{"formula": "Sc7In3", "sg": "Immm", "xc": "r2SCAN+rVV10", "ΔE_f [eV/atom]": -0.43}
{"formula": "hexagonal ErMn3Fe3Sn6", "sg": "P6mm", "xc": "r2SCAN meta-GGA", "ΔE_f [eV/atom]": -0.12}